First-principles data

Compound & Symmetry & Case & Theory & Remark & Result \\
\hline
Br1 O2 U1 & Cmcm, #63 & uniaxially strained by +2.4% along [100] & optB86b-vdW+U & - & net magnetization 0.25 Bohr magnetons per atom \\
Au10 Co2 In1 Sn3 & Cm, #8 & AFM stacking of FM (110) layers & GGA-PBEsol & - & density of states N(E) averaged over approximately E_F ± 0.4 eV 0.606 states/eV per atom; maximum atom-resolved spin moment 1.128 μ_B; ΔE vs. the FM-initialized calculation 7.45 meV per Co atom \\
Hg1 Te3 Zn2 & P1, #1 & - & HSE06 hybrid DFT & - & theoretical minimum direct band gap 0.760 eV \\
Ba1 Fe1 O6 Se1 & P312, #149 & - & r2SCAN meta-GGA & doubtful: two programs disagree under PBEsol & formation energy from the elements -1.63 eV per atom \\
Cd1 Cu2 S2 Si1 Te2 & C2, #5 & - & WC & - & atomic volume 22.7 Å^3/atom \\
zincblende beryllium sulphide & F-43m, #216 & (111) in-plane biaxial strain of +0.75% & GGA-PBEsol & - & electron effective mass m* 0.36 mₑ \\
Ag1 F6 Ru1 & R-3, #148 & uniaxially strained by +2.4% along [0001] & HLE17 & - & maximum atom-resolved spin moment 2.205 μ_B \\
Pt3 Zn4 & R-3m, #166 & - & HISS & - & density of states N(E) averaged over approximately E_F ± 0.2 eV 0.307 states/eV per atom \\